Calculated properties

* α-cristobalite SiO2(101) with 4.9 single silanols per nm², reaction O-Co(iPr-amd)* + H2 → O-CoH* + HiPr-amd (co-reactant's ligand exchange; following O-H* + Co(iPr-amd)2 → O-Co(iPr-amd)* + HiPr-amd; the grafted Co is bonded to one O and one OH of the surface; iPr-amd = N,N'-diisopropylacetamidinato), 1.63 nm² cell: RPBE//r²SCAN+rVV10 (remark: r2SCAN+rVV10 missed its lab check on barriers; the reference surface isn't in its lowest form; the reference surface relaxed to a lower form) activation barrier relative to the adsorbed state 0.60 eV, TS energy vs. separated reactants 0.66 eV, energy barrier of the reverse surface reaction, from adsorbed products 0.56 eV, energetic span δE, max(E<sub>j</sub> − E<sub>i</sub>) with state j after state i, desorption included 0.66 eV